- C34H18O20Sr5 in P-1: r²SCAN+rVV10 vertical distance between the top and bottom atoms of a layer 13.53 Å, bulk interlayer spacing 12.32 Å, shortest distance between atoms in adjacent layers 2.16 Å
- La1.3Bi0.7Sn2O7 in Fd-3m, random alloy: DFT-r2SCAN (remark: The cell didn't keep the structure that is given, since the atoms of one kind of site moved 0.21 Å together, so its values are those of a distorted form) V/N 14.0 Å3/atom
- TmCd3 in Cmcm, (110) surface, ending in Cd over Cd and Cd: DFT-r2SCAN specific surface energy 0.83 J/m²
- SrZr4(AsO4)6 in R-3, (0001) surface, ending in Zr over 3 O and 3 O, from the bulk band edges: DFT-HSE06 valence band maximum below the vacuum level 8.81 eV
- MgAu2F8 in P21/c, self-trapped electron: DFT-r2SCAN self-trapping energy 0.97 eV, depth of the level below the bottom of the conduction band 2.06 eV, lattice deformation energy 1.09 eV, barrier height for site-to-site hopping 0.43 eV
- Fe5Si2B in I4/mcm, neutral B vacancy, B-rich: DFT-r2SCAN defect formation energy 1.28 eV
- HgCd3Te4 in P-43m, self-trapped hole: r²SCAN+rVV10 (remark: no self-trapped carrier was found) self-trapping energy 0.00 eV
- orthorhombic V₃GeC in Cmcm, neutral vacancy on the carbon sublattice, C-rich: DFT-r2SCAN defect formation energy 1.85 eV
- alpha-Al₂O₃, zirconium-on-aluminum substitution paired with a titanium-on-aluminum substitution: DFT-r2SCAN E(d = 3.85 Å) − E(nearest pair) for q = +2 (lowest found) 0.06 eV
- monoclinic HfTe₃ in P2₁/m, dilute Si dopant: r²SCAN+rVV10 (remark: it replaces Hf; with a chemical potential of -2.89 eV for the replaced atom) solution energy E_sol (elemental solute reference) 1.20 eV
- perovskite BaSnO₃, vacancy on the barium sublattice: r²SCAN with HSE06 band edges unpaired electron count at charge -1 1, unpaired electron count at charge -2 0.00
- zinc-blende CdTe, interstitial helium diffusion, neutral: DFT-HSE06 (remark: this method missed its lab check) E_mig for diffusion in three dimensions 0.38 eV